DFT results

r2SCAN meta-GGA run on a-GaZnO (Ga:Zn = 1:2), Zn atom (bonded to 4 O; 3.54 Å from the defect) at interstitial H (charge -1; as H on metal; nearest metals Zn at 1.6 Å, Zn at 1.8 Å, Ga at 3.2 Å, Ga at 3.4 Å and Zn at 3.5 Å) (remark: such values missed their lab check; a learned potential made the glass; usually not the lowest form at this charge; includes a lasting rearrangement of the glass) finished: ⁶⁷Zn quadrupole coupling constant (C_Q) = 20.9 MHz, quadrupolar asymmetry = 0.78
HSE06 on r2SCAN geometries run on a-InZnO (In:Zn = 1:5), Zn atom (neighbours O at 1.96, 1.96, 2.02 and 2.04 Å; nearest metal Zn at 3.10 Å; 2.66 Å from the defect) at interstitial H (charge +1; as a hydroxyl; nearest metals Zn at 2.4 Å, Zn at 2.4 Å, Zn at 2.5 Å, Zn at 2.6 Å and Zn at 2.7 Å) (remark: such values missed their lab check; a learned potential made the glass; includes a lasting rearrangement of the glass) finished: ⁶⁷Zn quadrupole coupling constant (C_Q) = -15.0 MHz, quadrupolar asymmetry = 0.76
LAK on r2SCAN geometries run on amorphous In-Zn oxide (In:Zn = 1:2), Zn atom (bonded to 4 O; 1.64 Å from the defect) at an O vacancy (charge +2; the missing O was bonded to 1 In and 3 Zn; nearest metals Zn at 1.6 Å, Zn at 2.2 Å, Zn at 2.2 Å, In at 3.2 Å and In at 3.3 Å) (remark: such values missed their lab check; a learned potential made the glass; includes a lasting rearrangement of the glass) finished: ⁶⁷Zn quadrupole coupling constant (C_Q) = 23.7 MHz
LAK on r2SCAN geometries run on a-InZnO (In:Zn = 1:3), Zn atom (bonded to 4 O; 3.82 Å from the defect) at an O vacancy (charge 0; the missing O was bonded to 2 In and 2 Zn; nearest metals In at 1.5 Å, In at 2.0 Å, Zn at 2.5 Å, Zn at 2.9 Å and Zn at 3.0 Å) (remark: such values missed their lab check; a learned potential made the glass; includes a lasting rearrangement of the glass) finished: ⁶⁷Zn quadrupole coupling constant (C_Q) = 15.3 MHz
LAK on r2SCAN geometries run on a-GaZnO (Ga:Zn = 1:5), Zn atom (bonded to 4 O; to 5 O without the defect; 3.20 Å from the defect) at an O vacancy holding two H (charge 0; as two H on metals; the missing O was bonded to 1 Ga and 3 Zn; nearest metals Ga at 1.8 Å, Zn at 2.0 Å, Zn at 2.7 Å, Zn at 2.8 Å and Zn at 3.1 Å) (remark: such values missed their lab check; a learned potential made the glass) finished: ⁶⁷Zn quadrupole coupling constant (C_Q) = -17.4 MHz
r2SCAN with semicore states run on amorphous In-Ga-Zn-O (In:Ga:Zn = 2:1:3), Zn atom (bonded to 4 O at 1.90 to 2.09 Å), defect-free, quenched sample 5 (remark: such values missed their lab check; a learned potential made the glass) finished: ⁶⁷Zn quadrupole coupling constant (C_Q) = 25.4 MHz
LAK on r2SCAN geometries run on a-GaZnO (Ga:Zn = 1:1), Zn atom (with a share of the trapped electrons; neighbours O at 1.97, 2.03 and 2.09 Å; nearest metal Ga at 2.43 Å; 1.87 Å from the defect) at an O vacancy with one H 2.8 Å away (charge -1; as H on metal; the missing O was bonded to 2 Ga and 1 Zn; the metals nearest to the vacant site are Ga at 1.5 Å, Zn at 1.9 Å, Ga at 2.1 Å, Zn at 3.3 Å and Ga at 3.4 Å) (remark: such values missed their lab check; a learned potential made the glass; metals trap two of the electrons) finished: ⁶⁷Zn quadrupole coupling constant (C_Q) = -22.2 MHz, quadrupolar asymmetry = 0.81
LAK on r2SCAN geometries run on amorphous In-Ga-Zn oxide (In:Ga:Zn = 1:1:4), Zn atom (bonded to 4 O; to 5 O without the defect; 2.42 Å from the defect) at an O vacancy holding two H (charge +2; as one H on metal and a hydroxyl; the missing O was bonded to 1 In, 1 Ga and 2 Zn; nearest metals Ga at 1.9 Å, Zn at 2.0 Å, In at 2.6 Å, Ga at 3.3 Å and Zn at 3.5 Å) (remark: such values missed their lab check; a learned potential made the glass; the structure isn't a minimum in HSE06) finished: ⁶⁷Zn quadrupole coupling constant (C_Q) = -17.4 MHz